r²SCAN gives Ru2Rh (C2/c) a density of states within about 0.2 eV of the Fermi level of 0.893 states/eV per atom.

PBE gives ZrMoCN (P3m1, No. 156) a density of states within about 0.2 eV of the Fermi level of 0.380 states/eV per atom and a mean Fermi velocity of 3.714 10⁵ m/s.